{"compound": "hexagonal close-packed aluminum", "method": "HSEsol", "D(E) averaged from about 0.4 eV below to about 0.4 eV above EF [states/eV per atom]": 0.361}
{"compound": "NbNi2Te2Se", "space_group": "P-1", "system": "neutral Se-on-Nb antisite, 36-atom cell", "method": "r²SCAN+rVV10", "D(E) averaged from about 0.4 eV below to about 0.4 eV above EF [states/eV per atom]": 0.580}
{"compound": "PtPbAsO6", "space_group": "No. 149", "system": "neutral native Pb interstitial (Pb_i), 27-atom cell", "method": "HSEsol", "remark": "doubtful: a missing or small moment may come from starting with too little spin, or none", "D(E) averaged from about 0.4 eV below to about 0.4 eV above EF [states/eV per atom]": 0.187}
{"compound": "Ta2W4PS9Se2", "space_group": "No. 1", "system": "close pair", "method": "OFR2", "D(E) averaged from about 0.4 eV below to about 0.4 eV above EF [states/eV per atom]": 0.304}
{"compound": "FeSi-type PdAl", "system": "Ir replacing Al (Ir_Al), 1 in 16", "method": "r²SCAN-L", "D(E) averaged from about 0.4 eV below to about 0.4 eV above EF [states/eV per atom]": 0.377}
{"compound": "Sr2TiGaO6", "space_group": "Fm-3m", "system": "neutral Sr vacancy, 30-atom cell", "method": "r²SCAN", "D(E) averaged from about 0.4 eV below to about 0.4 eV above EF [states/eV per atom]": 0.724}
{"compound": "Nb-W-Mo compound NbWMo14", "space_group": "No. 123", "system": "neutral missing Mo atom (v_Mo) (site 5 of 5), 32-atom cell", "method": "r²SCAN+rVV10", "D(E) averaged from about 0.4 eV below to about 0.4 eV above EF [states/eV per atom]": 0.551}
{"compound": "zirconium titanium carbide (ZrTi2C3)", "space_group": "No. 139", "method": "BEEF-vdW", "D(E) averaged from about 0.4 eV below to about 0.4 eV above EF [states/eV per atom]": 0.162}
{"compound": "strontium platinum gold germanide (Sr2Pt3AuGe4)", "space_group": "No. 115", "system": "neutral missing Pt atom (v_Pt) (5-fold site), 30-atom cell", "method": "OFR2", "D(E) averaged from about 0.4 eV below to about 0.4 eV above EF [states/eV per atom]": 0.443}
{"compound": "sodium titanium aluminum nitride (NaTi7Al4N4)", "space_group": "No. 6", "system": "close pair", "method": "GGA-PBEsol", "D(E) averaged from about 0.4 eV below to about 0.4 eV above EF [states/eV per atom]": 0.469}
{"compound": "Ba-Pt-Pd-Ga compound BaPtPd2Ga4", "space_group": "No. 166", "system": "In replacing Ga (In_Ga) (13-fold site), 1 in 16", "method": "HSE", "D(E) averaged from about 0.4 eV below to about 0.4 eV above EF [states/eV per atom]": 0.308}
{"compound": "titanium cobalt silicide (Ti2Co3Si)", "space_group": "No. 194", "system": "Mn replacing Ti (Mn_Ti), 1 in 12", "method": "GGA-PBEsol", "D(E) averaged from about 0.4 eV below to about 0.4 eV above EF [states/eV per atom]": 1.046, "spin polarization P close to the Fermi level [%]": -4.98, "net spin magnetisation per cell [μ_B]": 3.438, "largest atomic spin magnetic moment [μ_B]": 2.950}